{"compound": "CdHg4STe4", "space_group": "Imm2", "system": "(010) surface, 11.3 Å film", "method": "PBEsol", "CBM depth below vacuum [eV]": 4.36}
{"compound": "Sc2InN3", "space_group": "C2/c", "system": "(010) surface, 4.8 Å film", "method": "HISS", "computed bandgap [eV]": 0.87}